We ran HSE06 ΔSCF on r2SCAN geometries on a Co interstitial in alpha-Al2O3 (charge -1, atom: Al with 4 O at 1.77 to 2.02 Å and 1 Co at 2.07 Å, 2.1 Å from the defect) (remark: such values missed their lab check, which had only other elements) and found that its core-level Al 2p binding-energy shift (relative to the perfect crystal) is -2.00 eV.

We ran PBEsol ΔSCF on r2SCAN geometries on substitutional Pd on the Al site in wurtzite AlN (charge -3, atom: Al with 4 N at 1.84 to 1.98 Å and 1 Pd at 2.58 Å, 2.6 Å from the defect) (remark: such values missed their lab check, which had only other elements) and found that its core-level Al 2p binding-energy shift (relative to the perfect crystal) is -1.60 eV.

We ran r2SCAN ΔSCF on HSE06 geometries on an Al atom (bonded to 1 O at 1.77 Å, 1 F at 1.79 Å and 2 N at 1.86 to 1.89 Å; bonded to the added F; 0.6 Å into the Al0.25Ga0.75N from the interface at the Ga face (0001) of Al0.25Ga0.75N) at an N vacancy with added F (charge 0; 0.6 Å into the Al0.25Ga0.75N from the interface at the Ga face (0001) of Al0.25Ga0.75N) in a stack of Al2O3 on (0001)-oriented Al0.25Ga0.75N (remark: atoms' shifts narrowly missed their lab check; one small model of the interface; the glass has partly ordered; the frozen core made Al's shifts 12% off in test molecules) and found that its core-level Al 2p binding-energy shift (relative to the mean line inside the Al0.25Ga0.75N without the defect) is 1.06 eV.